{"compound": "Fe7Ir (101) surface", "space_group": "P4/mmm", "system": "a half-occupied layer of Fe termination above 2 Fe and FeIr", "method": "r2SCAN", "work function [eV]": 3.9}
{"compound": "Ta3Si2 (110) surface", "space_group": "P4/mbm", "system": "Si termination above Ta", "method": "r2SCAN", "work function [eV]": 4.8}
{"compound": "TbNi2B2 (11-1) surface", "space_group": "C2/c", "system": "Tb termination above Ni", "method": "r2SCAN", "work function [eV]": 2.7}
{"compound": "ZrTaO4", "space_group": "P21/c", "system": "(001) surface, ending in O over O and ZrTa", "method": "r2SCAN", "work function [eV]": 3.5}